r2SCAN predicts that monoclinic AlGaSiO5 [Pc] has a cell volume per atom of 11.2 Å^3/atom.
PBE+D3(BJ) gives monoclinic ordered Hf0.5Zr0.5SeTe [Pm] a cell volume per atom of 26.5 Å^3/atom.
MACE-MPA-0 (machine-learned potential) predicts that trigonal Nb2MgPbSr2O9 [P-3m1] has a cell volume per atom of 13.5 Å^3/atom.
MACE-MPA-0 (machine-learned potential) predicts that tetragonal ordered Si0.75Ge0.25 [P-4m2] has a cell volume per atom of 21.1 Å^3/atom.